Simulation summary

thallic bromide (TlBr3) [I4132] by r²SCAN+rVV10 => calculated density 4.29 g/cc, decomposition energy ΔEd (compound minus competing phases) 48 meV/atom, cohesive energy per atom 2.23 eV/atom
CoWCl5 [C2/m] by r²SCAN+U+rVV10 => calculated density 4.35 g/cc, decomposition energy ΔEd (compound minus competing phases) 20 meV/atom
Rb3TiS3Br [P63] by r²SCAN+rVV10 => calculated density 3.23 g/cc, decomposition energy ΔEd (compound minus competing phases) 83 meV/atom, cohesive energy per atom 3.89 eV/atom
CaLa2TaSb5 [Cmcm] by r2SCAN meta-GGA => calculated density 7.36 g/cc, decomposition energy ΔEd (compound minus competing phases) 58 meV/atom, cohesive energy per atom 4.33 eV/atom, electronic density of states at the Fermi level N(EF) 0.36 per eV per atom
Cs5Te3 [I4/m] by r²SCAN+rVV10 => calculated density 4.56 g/cc, decomposition energy ΔEd (compound minus competing phases) -13 meV/atom, cohesive energy per atom 2.66 eV/atom
MnCrOF5 [P1] by r²SCAN+rVV10 => calculated density 4.04 g/cc, cohesive energy per atom 4.54 eV/atom
CsCl-type ScRu by DFT (PBE) => calculated density 7.33 g/cc, decomposition energy ΔEd (compound minus competing phases) -101 meV/atom, cohesive energy per atom 5.95 eV/atom, electronic density of states at the Fermi level N(EF) 0.98 per eV per atom; vs experiment: density 7.4 g/cm³ (B2)
CsPb3(B3O6)(SO4)2 [P3m1] by r²SCAN+rVV10 => calculated density 5.06 g/cc, cohesive energy per atom 5.16 eV/atom
NaCrF3 [Cc] by r2SCAN meta-GGA => calculated density 3.34 g/cc, decomposition energy ΔEd (compound minus competing phases) 95 meV/atom, cohesive energy per atom 4.24 eV/atom
Tl2AgNiF5 [P4/mmm] by r²SCAN+U => calculated density 7.59 g/cc, decomposition energy ΔEd (compound minus competing phases) 35 meV/atom
ScPt2Zn [Fm-3m] by DFT (PBE) => calculated density 12.79 g/cc, cohesive energy per atom 4.99 eV/atom, electronic density of states at the Fermi level N(EF) 0.50 per eV per atom
Na2MgC4 [P42/nmc] by DFT (PBEsol) => calculated density 1.62 g/cc
CsK2Bi [Fm-3m] by r2SCAN meta-GGA => calculated density 4.11 g/cc, decomposition energy ΔEd (compound minus competing phases) -13 meV/atom, cohesive energy per atom 1.70 eV/atom
Pb2PtTeO6 [R3] by r²SCAN+rVV10 => calculated density 10.02 g/cc, decomposition energy ΔEd (compound minus competing phases) 201 meV/atom, cohesive energy per atom 4.15 eV/atom
CuBr [R3m] by r²SCAN+D4 => calculated density 6.06 g/cc, decomposition energy ΔEd (compound minus competing phases) 119 meV/atom; vs experiment: CuBr (sphalerite, F-43m): density 5.26 g/cm³ (shock-synthesized, metastable contracted cell)
Cu2HgSnTe4 [I-4] by r2SCAN meta-GGA => calculated density 6.57 g/cc, decomposition energy ΔEd (compound minus competing phases) 3 meV/atom, cohesive energy per atom 2.76 eV/atom, electronic density of states at the Fermi level N(EF) 0.035 per eV per atom; vs experiment: Cu2HgSnTe4 (tetragonal, I-42m): density 6.81 g/cm³ (calculated from lattice parameters, X-ray diffraction)